Calculated properties

DFT (PBEsol) run on V-Ni-Pd compound V4NiPd (Cmmm), biaxially strained by -1.5% in the (001) plane finished: calculated band-gap energy = 0.00 eV
hybrid DFT (HSE06) run on La-Ta-Ir compound LaTa2Ir2 (Fmmm) finished: calculated band-gap energy = 0.00 eV
DD-r2SCANH+SOC run on lithium thallium bromide Li3Tl2Br5 (C2/m), biaxially strained by -0.5% in the (001) plane finished: calculated band-gap energy = 4.68 eV
DFT (LDA) run on GaN (P42/mnm), at 8 GPa finished: calculated band-gap energy = 2.27 eV; vs experiment: GaN (hexagonal, P63mc) at ambient pressure: band gap = 3.4 eV
HISS run on Fe-Co compound Fe2Co (I4/mmm), under 16 GPa finished: calculated band-gap energy = 0.00 eV
hybrid DFT (HSE06) run on RuWCN (Pmn21) finished: calculated band-gap energy = 0.00 eV
WC run on Sr2TaNO3 (Cmcm) finished: calculated band-gap energy = 0.94 eV
HSE12s+SOC run on Ru-Pt-Al compound RuPt2Al4 (R-3m), uniaxially strained by +2% along [0001], zero transverse strain finished: calculated band-gap energy = 0.00 eV